{"compound": "PtTiSSe₃", "space_group": "P3m1, #156", "method": "rVV10", "C33 [GPa]": 38.45, "C44 [GPa]": 14.72, "Poisson's ratio (Hill)": 0.267}
{"compound": "SnGa₂ZnN₄", "space_group": "I4̄2m, #121", "method": "PET-MAD-S 1.6+D3(BJ) (machine-learned potential)", "bulk modulus B [GPa]": 171}